Computed values

Compound & Case & Theory & Remark & Binding energy to the surface (negative if bound) [eV] \\
\hline
Mo(NMe2)4 adsorbed on amorphous SiO2 with 4.1 Si-CH3 per nm² & 0.69 intact molecules per nm² & ωB97M-V//r²SCAN+rVV10 & not checked against measurements; one small patch, and a learned potential made the glass & -0.76 \\